Simulation summary

## NbMo7 [P4/mmm], at 20 GPa
MACE-MPA-0 (machine-learned potential) results
volume: 15.1 Å³ per atom

## MgSn3PbSe5 [Cm], -0.5% uniaxial strain along [001]
optPBE-vdW results
volume: 27.6 Å³ per atom

## In5Ga2N7 [R3m]
DFT-r2SCAN results
volume: 14.4 Å³ per atom

## SrSnS3 [Pm-3m]
r2SCAN-L results
volume: 25.0 Å³ per atom

## B3AlNP3 [Amm2]
GAM results
volume: 11.7 Å³ per atom

## RbNaCu4Cl4I2 [Pm]
SG4 results
volume: 25.3 Å³ per atom

## LaZnGa [P63/mmc]
DFT-HSE06 results
volume: 23.7 Å³ per atom

## CdZn2HgS4 [I-4]
DFT-r2SCAN results
volume: 22.4 Å³ per atom

## SrMg2V2O8 [R3m]
DFT-PBEsol results
volume: 12.3 Å³ per atom

## TaTiNb4Ge4 [P4/m]
DFT-PBEsol results
volume: 16.2 Å³ per atom

## In3AuO6 [P-1], at 2 GPa
SevenNet-0+D3(BJ) (machine-learned potential) results
volume: 12.4 Å³ per atom

## Ti3Si5Ge [C2]
r2SCAN-L results
volume: 14.4 Å³ per atom

## CdMoF6 [R-3], -0.8% biaxial strain in the (0001) plane
DFT-PBEsol results
volume: 15.2 Å³ per atom

## HgCd3S4 [R3m]
DFT-PBEsol results
volume: 25.0 Å³ per atom

## MgPb3Sn2Se6 [P3m1]
DFT-HSE06 results
volume: 27.1 Å³ per atom

## Rb2SiSb2 [Ibam], +0.5% biaxial strain in the (010) plane
DFT-r2SCAN results
volume: 39.8 Å³ per atom